First-principles data

Crystal	Symmetry	System	Theory	Result
yttrium metaborate (YB3O6)	Ibam, no. 72	-	DFT (r2SCAN)	formation energy from the elements -2.97 eV/atom
BaSeO3	P21/m	-	optB86b-vdW	density 5.08 g/cm^3; decomposition energy (negative if stable) -170 meV/atom
chalcopyrite CuGaS2	I-42d	(110) surface	the study of adsorption in HSE06+D4 (starting from r2SCAN's structures)	E_ads of CO (HSE06+D4) -0.66 eV
Co16Si15As(1 1 1) surface	Fm-3m, no. 225	-	DFT (r2SCAN)	surface energy per unit area 1.16 J m⁻²